DFT results

r²SCAN+rVV10 gives C32H28Co3N6O10 (space group #2) a minimum Co–O interatomic distance of 1.88 Å.

r²SCAN+rVV10 gives InAlSe2 (space group #2) a minimum Al–Se interatomic distance of 2.39 Å and a minimum In–Se interatomic distance of 3.03 Å.

r2SCAN gives Co3Rh5 (space group #65) a minimum Co–Rh interatomic distance of 2.58 Å and a shortest Rh–Rh distance of 2.64 Å.

r²SCAN+rVV10 predicts that TlAtBr4 (space group #15) has a minimum At–Br interatomic distance of 2.77 Å and a minimum Tl–Br interatomic distance of 2.77 Å.

r2SCAN gives Ba8Sr6Ir (space group #148) a minimum Ba–Ir interatomic distance of 3.04 Å, a shortest Sr–Sr distance of 4.36 Å and a minimum Ba–Sr interatomic distance of 4.40 Å.

r²SCAN+rVV10 predicts that Rb2NaScSb2 (space group #72) has a minimum Sc–Sb interatomic distance of 2.88 Å, a minimum Na–Sb interatomic distance of 3.17 Å and a minimum Rb–Sb interatomic distance of 3.74 Å.

r2SCAN predicts that Pd7BiP2 (space group #139) has a minimum Pd–P interatomic distance of 2.38 Å and a minimum Pd–Bi interatomic distance of 2.84 Å.

r2SCAN predicts that CdPdNpO6 (space group #163) has a minimum Pd–O interatomic distance of 2.01 Å, a minimum Np–O interatomic distance of 2.07 Å and a minimum Cd–O interatomic distance of 2.30 Å.

r²SCAN+rVV10 predicts that Cs5BaI6 (space group C2/m) has a minimum Ba–I interatomic distance of 3.50 Å and a minimum Cs–I interatomic distance of 3.78 Å.

r²SCAN+U predicts that NaNi2P3O10 (space group #11) has a minimum P–O interatomic distance of 1.49 Å, a minimum Ni–O interatomic distance of 2.05 Å and a minimum Na–O interatomic distance of 2.20 Å.

r2SCAN predicts that V2MoFe (space group P4/mmm) has a minimum V–Fe interatomic distance of 2.59 Å and a minimum V–Mo interatomic distance of 2.62 Å.

r2SCAN gives TiNb3 (space group #225) a shortest Nb–Nb distance of 2.85 Å and a minimum Ti–Nb interatomic distance of 2.85 Å.

r2SCAN gives Ca2SiS8O28 (space group P21/c) a minimum S–O interatomic distance of 1.42 Å, a minimum Si–O interatomic distance of 1.77 Å and a minimum Ca–O interatomic distance of 2.36 Å.

r2SCAN predicts that Dy2Pd2In (space group #127) has a shortest Pd–Pd distance of 2.78 Å, a minimum Dy–Pd interatomic distance of 2.83 Å and a minimum Pd–In interatomic distance of 3.03 Å.

r2SCAN predicts that VMoRh2 (space group Cmmm) has a minimum Mo–Rh interatomic distance of 2.70 Å and a minimum V–Rh interatomic distance of 2.70 Å.

r²SCAN+U gives Cu3Fe4(PO4)6 (space group #2) a minimum P–O interatomic distance of 1.50 Å, a minimum Fe–O interatomic distance of 1.85 Å and a minimum Cu–O interatomic distance of 1.88 Å.